Task: estimate the r2SCAN result for TiZrMg2O6 (I4mm, tetragonal) (remark: doubtful).
Answer: hole mass (harmonic mean over directions) 1.484 m_e

Task: estimate the PBE result for VCrCN (R3m, rhombohedral).
Answer: density of states within about 0.2 eV of the Fermi level 0.630 states/eV per atom, mean Fermi velocity 2.403 10⁵ m/s, spin polarisation near the Fermi level 34.24 % and largest spin moment on one atom 1.951 μB

Task: estimate the PW91 result for NbTaNa2O6 (R3, rhombohedral).
Answer: volume 12 Å³ per atom

Task: estimate the PW91 result for In2GaAlSe6 (P-6m2).
Answer: volume 25 Å³ per atom

Task: estimate the PBE result for VFe2Al (Fm-3m) (remark: doubtful).
Answer: density of states within about 0.2 eV of the Fermi level 0.091 states/eV per atom

Task: estimate the PBE result for LaYS3 (P3m1) (+1.2% uniaxial strain along [0001]).
Answer: mean transverse strain -0.370 %

Task: estimate the PBEsol result for Mg3Cd5Te8 (Pm).
Answer: theoretical smallest direct gap 1.024 eV

Task: estimate the r2SCAN result for Ni4PtCo4Fe3 (Pmm2, orthorhombic).
Answer: density of states within about 0.4 eV of the Fermi level 0.627 states/eV per atom, spin polarisation near the Fermi level -55.17 % and largest spin moment on one atom 3.073 μB

In experiments on CoTe (P63/mmc), the formation enthalpy is -37.6 kJ/mol (NiAs type, 298 K).
Task: estimate the PBE result for CoTe (P63/mmc, hexagonal) (remark: doubtful).
Answer: formation energy 0.0 eV per atom

Task: estimate the revPBE result for ordered Ge2.5Si0.5N4 (R-3m, rhombohedral).
Answer: electron effective mass 0.40 electron masses

Task: estimate the r2SCAN result for Cr3Fe3Ga2C2 (P-4m2).
Answer: density of states within about 0.2 eV of the Fermi level 0.770 states/eV per atom, spin polarisation near the Fermi level -23.60 % and largest spin moment on one atom 2.267 μB

Task: estimate the LDA result for Fe2CoPd (P4/mmm) (on the lattice of Fe2CoNi).
Answer: magnetic moment 1.8 μB per atom

Experimentally, Ag2O (Pn-3m) has a band gap of 1.2 eV (300 K).
Q: What does PBE give for cuprite-type Ag2O (Pn-3m) (remark: doubtful: the gap is so narrow that the bands may be crossed or inverted)?
A: The theoretical smallest direct gap is 0.124 eV.

Task: estimate the PBEsol result for NiPtCoMn (Imma, orthorhombic) (-3% biaxial strain in the (001) plane) (remark: doubtful).
Answer: magnetic moment 1.2 μB per atom

Task: estimate the PBEsol result for rock-salt ZrN (Fm-3m).
Answer: density of states within about 0.2 eV of the Fermi level 0.329 states/eV per atom and energy relative to the P63/mmc structure -47.84 meV/atom

Task: estimate the LDA result for Mg2SnSiN4 (I-4) (+1.5% biaxial strain in the (100) plane).
Answer: theoretical smallest direct gap 2.497 eV